At the HSE06 level, Mg on Si's site next to Sc on Si's site in 4H-SiC (P63mc) (4H polytype, charge -1, spin 1, on the hexagonal site of Si and the quasi-cubic site of Si, about C1 symmetry) (remark: the ground state is unsure) shows a net unpaired spin on all carbon atoms combined of 1.79 electrons, a net unpaired spin on all magnesium atoms combined of 0.07 electrons, a net unpaired spin on all scandium atoms combined of 0.08 electrons and a net unpaired spin on all silicon atoms combined of 0.05 electrons.
According to r2SCAN, N replacing S paired with Ta replacing W in 2H-tungsten disulfide (P63/mmc, hexagonal) (2H polytype, at the measured lattice, charge -1, Cs symmetry, local vibrational mode: the 3rd highest of 4) has a harmonic vibrational frequency of 573 cm⁻¹ and a harmonic LVM frequency (defect nitrogen as ¹⁵N instead of ¹⁴N) of 554 cm⁻¹.
According to harmonic transition-state theory on RPBE//rev-vdW-DF2, the reaction Rh(C2H4)2(acac)* → Rh(CH3C(O)CHC(CH2)O)(C2H4)2* + H* on Rh(111) precovered with 10.2 H per nm² (1.57 nm² cell, acac: acetylacetonate) (remark: may be too fast, as any rise to the separated fragments isn't counted; the reactant is unbound in this method, so this means little) has a log10 of the rate constant of the forward reaction in s⁻¹ at 200 °C of 8.0, a log10 of the rate constant of the forward reaction in s⁻¹ at 300 °C of 8.9 and a log10 of the rate constant of the forward reaction in s⁻¹ at 400 °C of 9.5.
At the r2SCAN+rVV10//rev-vdW-DF2 level, the reaction AlH(CH3)2* → AlH(CH3)* + CH3* on Al/Sc-terminated Al3Sc(111) precovered with 2.5 (MeCp) per nm² (2.03 nm² cell) (remark: the same calculation in rev-vdW-DF2 missed its lab check on clean surfaces' barriers; the surface itself rearranges; may include a further rebuilding of the surface) shows a reverse activation energy relative to the separately adsorbed products of 0.71 eV and an apparent activation energy relative to the gas-phase reactant of -0.80 eV.
At the HSE06 on r2SCAN geometries level, a Zn atom (bonded to 4 O; 2.50 Å from the defect) at interstitial H (charge -1; as H on metal; nearest metals Zn at 1.6 Å, Zn at 1.8 Å, Zn at 2.5 Å, In at 2.9 Å and Zn at 3.3 Å) in amorphous indium zinc oxide with an atomic In:Zn ratio of 1:2 (remark: such values missed their lab check; a learned potential made the glass; usually not the lowest form at this charge) shows a ⁶⁷Zn NQCC (C_Q) of 22.9 MHz.
At the r2SCAN + T-matrix and Boltzmann transport level, an interstitial Si atom in bixbyite indium oxide (Ia-3, cubic) ([defect] = 1×10²⁰ cm⁻³, q = +4, ignoring scattering from mobile carriers) (remark: this method missed its lab check on dopants that give free carriers; the defect's scattering is probably a little low) shows a κL (300 K, boundary MFP 20 nm) of 2.86 W m⁻¹ K⁻¹, a κL (300 K, boundary MFP 100 nm) of 4.12 W m⁻¹ K⁻¹ and a κL (300 K, boundary MFP 1000 nm) of 6.49 W m⁻¹ K⁻¹.
According to PBEsol on HSE06 geometries, Fe on Ga's site next to interstitial Be in wurtzite GaN (P63mc) (charge +1, spin 2, about Cs symmetry, nucleus: Be with 3 N at 1.65 to 1.77 Å, 1 Fe at 2.24 Å and 4 Ga at 2.27 to 2.61 Å, part of the defect, 2.24 Å from the atom with the most spin) has a ⁹Be Fermi contact parameter of 0.48 MHz, an axial component b of the beryllium-9 hyperfine tensor (A∥ = A_iso + 2b) of -0.74 MHz, an e²qQ/h (⁹Be) of 1.63 MHz and a spin density integrated over the atom's Voronoi cell of -0.004 electrons.
According to RPBE, one Ta atom adsorbed on the Co(0001) slab with an applied equibiaxial tensile strain of 3% has an adatom–Co bond length (shortest) at the most stable site of 2.28 Å, a vertical adatom height in the most favourable adsorption site, referenced to the clean surface's outermost atom of 1.65 Å, a Bader charge in the most favourable adsorption site of 0.66 e, an adatom local spin magnetic moment, magnitude, by Hirshfeld analysis at the energetically most favourable site of 0.80 Bohr magnetons and a ΔE_hcp-fcc of -0.299 eV.
According to ωB97M-V//ωB97X-D3(BJ), the homogeneous gas reaction in which MoHCl3 and SiH4 swap ligands to yield MoH2Cl2 and SiH3Cl (remark: not checked against measurements) has an enthalpy change from reactants to products at 298 K of 49.8 kJ mol⁻¹, a Gibbs free energy of reaction at 100 °C and 1 bar of 41.8 kJ mol⁻¹, a Gibbs free energy of reaction at 200 °C and 1 bar of 39.2 kJ mol⁻¹, a Gibbs free energy of reaction at 300 °C and 1 bar of 36.5 kJ mol⁻¹ and a Gibbs free energy of reaction at 400 °C and 1 bar of 33.7 kJ mol⁻¹.
At the optB88-vdW//rev-vdW-DF2 level, the reaction AlH2(iPr-amd)* → AlH(iPr-amd)* + H* on Al-terminated Ni2Al3(10-11) (iPr-amd: N,N'-diisopropylacetamidinate) (remark: this method puts whole depositions too far uphill) shows a surface reaction energy ΔE, each adsorbate in its own cell of -0.50 eV.
At the PBEsol level, the band of the Si-O stretch of OH bonded to Si (mixed with the bend of OH bonded to Ge; motion of the slab's own bonds; 4 modes per cell) at the reacting site before the step Ge-O-H* + Hf(NMe2)4 → Ge-O-Hf(NMe2)3* + HNMe2 (earlier: GeCl4 binds at O-H and loses Cl as HCl, then H2O replaces the grafted group's Cl with OH, releasing HCl (three times)) on low-cristobalite SiO2(101) (single-silanol coverage: 4.9 nm⁻²) (cell area 1.6 nm²) (remark: not checked against measurements; rough, from few k-points) shows an in-plane IR intensity per cell (x + y) of 470 km/mol.
According to RPBE, N diffusion along the coincidence interface of Ir(111) with N-terminated WC-type TaN(0001) (lattices matched 16:13 by surface cells, in-plane rotation 13.9°, TaN lattice strained to fit by 2.7% and 2.7%) (remark: the same calculation in r2SCAN missed its lab check; an idealized interface) has an energy of substitutional N relative to the lowest-energy N configuration there of 0.15 eV.
At the r2SCAN + T-matrix and Boltzmann transport level, vanadium replacing Si in β-silicon nitride (P63/m, hexagonal) (q = +1, defect density 1×10²⁰ cm⁻³, without phonon-carrier scattering, orientational average) (remark: this method missed its lab check on dopants that give free carriers; the defect's scattering is probably a little low; this method makes the pure crystal's conductivity far too high; a defect's relative effect may be much too large) shows a drop in κ_lat at T = 300 K of 41 %.
According to r2SCAN, vacant O site near the boundary between non-crystalline La2O3 and non-crystalline HfO2 (interface 1, depth 5.4 Å into a-HfO2, 3 hafnium neighbors) (remark: one site in one model; the carrier is trapped on other atoms nearby; not converged with the cell's size; the same calculation in HSE06 missed its lab check) has a defect effective U parameter centered on charge state 0 of 0.79 eV.
According to ωB97M-V/SMD//B3LYP-D4 with no outer waters, the [WO(C2HO4)(C2O4)2(H2O)]⁻ anion in water (pentagonal bipyramidal, singlet, ligand bound by 5 carboxyl O, protonated at carboxyl O; ligand, in any protonation state: oxalate) has an IAO net charge q(W) of 2.14 e, an average IAO charge per C2O4 ligand of -1.11 e, a C2HO4 ligand group charge from intrinsic atomic orbital analysis of -0.69 e, an oxo oxygen partial charge from intrinsic atomic orbital analysis of -0.49 e, a net IAO charge on the coordinated water molecule of 0.27 e and a highest IAO charge on any H atom of 0.457 e.
According to ωB97M(2) with measured sublimation enthalpies and rev-vdW-DF2's formation energy of the solid, the reaction MoBr4(g) + 3 SiH4(g) → MoSi2(s) + SiBr4(g) + 6 H2(g) (remark: the same calculation in ωB97M-V missed its lab check) has a change in enthalpy on reaction, ΔH, at 298 K of -4.64 eV.
At the PBEsol (partly with r2SCAN force constants) + T-matrix and Boltzmann transport level, Si replacing Te in zinc-blende ZnTe ([defect] = 1×10²⁰ cm⁻³, q = -2, ignoring scattering from mobile carriers) (remark: the same calculation in r2SCAN missed its lab check on dopants that give free carriers; the defect's scattering is probably a little low; the change in the bonds probably reaches beyond the atoms calculated) shows an avg. phonon-defect relaxation rate 1/τ_def (f = 0.5 THz) of 0.081 ns⁻¹, an avg. phonon-defect relaxation rate 1/τ_def (f = 1 THz) of 2.1 ns⁻¹, an avg. phonon-defect relaxation rate 1/τ_def (f = 1.5 THz) of 47 ns⁻¹ and an avg. phonon-defect relaxation rate 1/τ_def (f = 2 THz) of 38 ns⁻¹.
According to r2SCAN, diffusion of interstitial Ag in zirconium diboride (ZrB2) (P6/mmm, hexagonal) has a magnetic moment of Ag in the lowest-energy state of 0 Bohr magnetons, a ground-state relaxation volume of 28.7 Å3, a minimum Ag-B distance in the ground state of 2.09 Å and a minimum Ag-Zr distance in the ground state of 2.67 Å.
According to r2SCAN+rVV10//rev-vdW-DF2, the reaction CHOH* → COH* + H* on Al-terminated D023-ZrAl3(110) (remark: not checked against measurements) has a surface reaction energy ΔE, each adsorbate in its own cell of 0.45 eV.
At the r2SCAN+rVV10 level, the reaction C3H8(g) → CH(CH3)2* + H* (dissociative adsorption; CH(CH3)2 goes to the Al atom and H to the N atom) at two bonded surface atoms (bare Al and bare N) on bare AlN (11-20) surface (1.07 nm² supercell) (remark: its k-points omit Γ, so the gap may be too wide) shows a top of the slab's occupied states referenced to vacuum before the step of -6.06 eV and a position of the initial slab's lowest empty electronic state relative to E_vac of -2.03 eV.
At the binary-encounter-Bethe (BEB) theory on G0W0 levels//ωB97X-D3(BJ) level, gaseous SnMeF3 (name: trifluoro(methyl)tin) (remark: not checked against measurements) shows an E(σ_max) for electron-impact ionization of 97 eV.
According to HSE06-D3(BJ)//r2SCAN+rVV10, the reaction WF6 → WF5* + F* (dissociative adsorption) on clean (110) surface of InP (1.47 nm² surface cell) (remark: r2SCAN+rVV10 missed its lab check on barriers) has an activation energy from the adsorbed state of 0.79 eV, a transition state energy with respect to the isolated reactants of -0.07 eV, a barrier for the reverse reaction of 0.42 eV and an overall energy barrier (largest rise from any state to a later one) of 0.79 eV.
At the RPBE//rev-vdW-DF2 level, O2 adsorbed on Ru(0001) precovered with 2.9 CH2CHCH2 per nm² (1.02 nm² cell) (remark: the same calculation in rev-vdW-DF2 missed its lab check on clean surfaces; an adsorbed state may be short-lived) shows a surface binding energy of the adsorbate, Eb (negative if bound) of -1.48 eV.
At the G0W0@ωB97X-D3(BJ)//ωB97X-D3(BJ) level, gaseous GaMe2(hmds) (name: (bis(trimethylsilyl)amido)dimethylgallium) (remark: not checked against measurements) shows a negative of the energy of occupied level 20 relative to vacuum, counted from the highest, degenerate levels grouped of 24.5 eV, a negative of the energy of occupied level 21 relative to vacuum, counted from the highest, degenerate levels grouped of 25.5 eV and a negative of the energy of occupied level 22 relative to vacuum, counted from the highest, degenerate levels grouped of 25.6 eV.